DFT-LDA run on CdS4Zn3 (P3m1, trigonal), neutral Cd-site vacancy, 32-atom supercell, referenced to the pure elements (remark: doubtful: it includes the strain energy of another functional's geometry) finished: E_f = 3.53 eV
GGA-PBEsol run on CSi4 (C2/m, monoclinic) finished: density of electronic states g(E) within roughly 0.4 eV on either side of the Fermi level = 0.126 states/eV per atom
MACE-MPA-0 (machine-learned potential) run on AsGaIn2Sb2(010) surface (Imm2, orthorhombic), 20.2-Å-thick slab finished: specific surface energy = 0.38 J/m^2
MACE-MPA-0+D3(BJ) (machine-learned potential) run on 4H-SnS2 (P63mc) finished: volume per atom = 22.2 Å^3/atom
DFT-LDA run on Al5Mo (P6_322, hexagonal), Pb substitutional on Al (site 1 of 3), site fraction 1/30 (remark: doubtful: it includes the strain energy of another functional's geometry) finished: ΔE_sub = 2.03 eV
GGA-PBE run on COTi2(10-10) surface (R-3m, rhombohedral), 5.2-Å-thick slab finished: E_vac − EF = 3.62 eV
GGA-PBEsol run on PdAuSn8 (C222) finished: cell length a = 6.490 Å, b-axis lattice constant = 11.56 Å, unit-cell parameter c = 6.422 Å, volumetric mass density = 8.636 g/cm³, average nearest-neighbor distance = 2.793 Å, minimum distance between any two atoms = 2.785 Å
GGA-PBE run on Al3GaN3P (P3m1, trigonal) finished: cell length a = 3.310 Å, unit-cell parameter c = 11.00 Å